1. CuCo2Ti3 (P4/mmm, no. 123), (001) biaxial strain, ε = -3%: PBEsol+DMFT largest screened d-shell local moment in the paramagnetic phase 0.430 μ_B, maximum instantaneous local moment of a d shell 1.661 μ_B, quasi-particle mass in units of the bare band mass 1.492